Computed values

Within r²SCAN, ErTaC₂ [R-3m] is found to have a N(EF) of 1.490 states/eV per atom, a Fermi-surface average of vF of 1.017 10⁵ m/s, a degree of spin polarisation around EF of -90.60 % and a highest spin magnetic moment among all atomic sites of 2.939 Bohr magnetons.